Simulation summary

| compound | symmetry | method | result |
|---|---|---|---|
| LiCuSnO4 | C2/m | r²SCAN | nearest neighbours (Cu–O) 1.86 Å; nearest neighbours (Li–O) 1.86 Å; nearest neighbours (Sn–O) 2.02 Å |
| BaSr7Ca5 | Imm2 | r²SCAN | nearest neighbours (Ca–Ca) 3.81 Å; nearest neighbours (Sr–Ca) 3.95 Å; nearest neighbours (Sr–Sr) 4.03 Å; nearest neighbours (Ba–Sr) 4.69 Å |
| Sr2PtAgAl4 | Amm2 | r²SCAN | nearest neighbours (Pt–Al) 2.54 Å; nearest neighbours (Ag–Al) 2.63 Å; nearest neighbours (Sr–Pt) 3.13 Å; nearest neighbours (Sr–Ag) 3.18 Å |
| Sr2Ir3AuSb4 | P-4m2 | r²SCAN | nearest neighbours (Ir–Sb) 2.61 Å; nearest neighbours (Au–Sb) 2.73 Å; nearest neighbours (Sr–Ir) 3.51 Å |
| Cs2SnAs2Se9 | P2_1 | r²SCAN+rVV10 | nearest neighbours (Se–Se) 2.33 Å; nearest neighbours (As–Se) 2.34 Å; nearest neighbours (Sn–Se) 2.68 Å; nearest neighbours (Cs–Se) 3.58 Å |
| Sr2Rh2Al | Immm | r²SCAN | nearest neighbours (Rh–Al) 2.48 Å; nearest neighbours (Sr–Rh) 3.15 Å |
| K2AgFeCl6 | P2_1/c | r²SCAN+U+rVV10 | nearest neighbours (Fe–Cl) 2.40 Å; nearest neighbours (Ag–Cl) 2.67 Å; nearest neighbours (K–Cl) 3.10 Å |
| Pt2CuGa | Cmmm | r²SCAN | nearest neighbours (Pt–Cu) 2.66 Å; nearest neighbours (Pt–Ga) 2.66 Å |
| TlGa2I3 | I4/mmm | r²SCAN+rVV10 | nearest neighbours (Ga–I) 3.17 Å; nearest neighbours (Tl–I) 3.35 Å |
| Sr3MgPt8 | R3m | r²SCAN | nearest neighbours (Pt–Pt) 2.68 Å; nearest neighbours (Mg–Pt) 3.09 Å; nearest neighbours (Sr–Pt) 3.11 Å |
| Sr2NiCuGe4 | Amm2 | r²SCAN | nearest neighbours (Ni–Ge) 2.38 Å; nearest neighbours (Cu–Ge) 2.43 Å; nearest neighbours (Sr–Ge) 3.23 Å |
| Au8AlSn2 | C2/m | r²SCAN | nearest neighbours (Au–Al) 2.58 Å; nearest neighbours (Au–Au) 2.77 Å; nearest neighbours (Au–Sn) 2.80 Å |
| Ag13Al5 | Pm | r²SCAN | nearest neighbours (Ag–Al) 2.68 Å; nearest neighbours (Ag–Ag) 2.75 Å |
| FeRh3Ir6 | P2_1/m | r²SCAN | nearest neighbours (Fe–Ir) 2.64 Å; nearest neighbours (Ir–Ir) 2.67 Å; nearest neighbours (Rh–Ir) 2.67 Å |
| K3Pd2O4 | Cmcm | r²SCAN | nearest neighbours (Pd–O) 1.99 Å; nearest neighbours (K–O) 2.62 Å |
| Ni3CoF8 | C222 | r²SCAN+U | nearest neighbours (Ni–F) 2.00 Å; nearest neighbours (Co–F) 2.04 Å |
| Ni4AlSi | Pmc2_1 | r²SCAN | nearest neighbours (Ni–Si) 2.29 Å; nearest neighbours (Ni–Al) 2.39 Å |
| Cs2CaCuCl6 | I4/mmm | r²SCAN+rVV10 | nearest neighbours (Cu–Cl) 2.27 Å; nearest neighbours (Ca–Cl) 2.68 Å; nearest neighbours (Cs–Cl) 3.62 Å |
| ZnTi2Sn2O7 | C2/c | r²SCAN+rVV10 | nearest neighbours (Ti–O) 1.78 Å; nearest neighbours (Zn–O) 1.94 Å; nearest neighbours (Sn–O) 2.06 Å |
| CaPt2AlSn | P4/nmm | r²SCAN | nearest neighbours (Pt–Al) 2.53 Å; nearest neighbours (Pt–Sn) 2.66 Å; nearest neighbours (Ca–Pt) 3.25 Å |
| Ba2SrSnS4 | Imma | r²SCAN+rVV10 | nearest neighbours (Sn–S) 3.01 Å; nearest neighbours (Sr–S) 3.02 Å; nearest neighbours (Ba–S) 3.14 Å |
| RbAgRuCl6 | C2 | r²SCAN+rVV10 | nearest neighbours (Ru–Cl) 2.31 Å; nearest neighbours (Ag–Cl) 2.59 Å; nearest neighbours (Rb–Cl) 3.24 Å |
| Sr3Pt2Ge2 | Immm | r²SCAN | nearest neighbours (Pt–Ge) 2.46 Å; nearest neighbours (Sr–Ge) 3.18 Å; nearest neighbours (Sr–Pt) 3.28 Å |
| Mg3NbIr4 | P4/mmm | r²SCAN | nearest neighbours (Mg–Ir) 2.68 Å; nearest neighbours (Nb–Ir) 2.68 Å |